First-principles data

[HSE06] Mn2VSbO6 (P21/c), (10-1) surface, ending in half a plane of O over half a plane of O and O, from the bulk band edges: ionization potential (IP) = 6.9 eV
[r2SCAN+U] NaFeF3 (Cmcm), (011)-oriented surface, F-terminated, with F and F beneath, from the bulk band edges: ionization potential (IP) = 5.9 eV
[HSE06] BaAuScTe3 (P21/m), (100)-oriented surface, Au-terminated, with Te beneath, from the bulk band edges: ionization potential (IP) = 4.3 eV
[r2SCAN] YAl7N8 (Cm), (021)-oriented surface, YAl3N4-terminated, with N beneath, from the bulk band edges: ionization potential (IP) = 4.3 eV